Simulation summary

monoclinic C4H7N5O2 (P21/c)
functional: r²SCAN + spin-orbit coupling
valence spin splitting: 0.00 meV
valence spin splitting coefficient α: 0.00 eV Å
conduction spin splitting: 0.00 meV
conduction spin splitting coefficient α: 0.00 eV Å

monoclinic NiMn2(PO4)3 (C2)
functional: r²SCAN+U
nearest neighbours (P–O): 1.50 Å
nearest neighbours (Mn–O): 1.84 Å
nearest neighbours (Ni–O): 2.05 Å

triclinic Ge2ClF4 (P1)
functional: HSE06 hybrid DFT
calculated band gap: 5.05 eV

orthorhombic Pd2Pt2P (Ccc2)
functional: r2SCAN meta-GGA
width of hyperbolic range: 0.00 eV
mean interband ε2 from 800 to 2500 nm: 47